First-principles data

crystal; symmetry; case; method; remark; result; expt.
B1 SrTe; -; +1.6% (001) biaxial strain, out-of-plane dimension fixed; DFT (LDA); -; lowest zone-center optical phonon frequency (negative if imaginary) 111.8 cm⁻¹; -
MoFe2Al; Fm-3m; -; SevenNet-0 (machine-learned potential); not the ground state; lowest zone-center optical phonon frequency (negative if imaginary) 122.9 cm⁻¹; -
wurtzite MgSe; P63mc, No. 186; -; DFT-PBEsol; -; "lowest zone-center optical phonon frequency (negative if imaginary) 53.91 cm⁻¹; ε∞ (isotropic average) 4.725; isotropically averaged refractive index n(λ → ∞) 2.174; linear birefringence (e-ray index minus o-ray index) 0.031"; "MgSe (phase not stated): refractive index 2.44 (at 589 nm); MgSe (rock-salt, Fm-3m): electronic permittivity 5.95"
BiSbSe2Te; R3m, No. 160; -; PBEsol+D3; -; lowest zone-center optical phonon frequency (negative if imaginary) 59.03 cm⁻¹; -